DFT results

hybrid DFT (HSE06) gives Mg4HgPbSe4Te2 [Cm, no. 8] (remark: doubtful: it includes the strain energy of another functional's geometry) an alloy formation enthalpy from the Cmc21 parent compounds Mg2PbSe2Te and Mg2HgSe2Te of 14.72 meV/atom.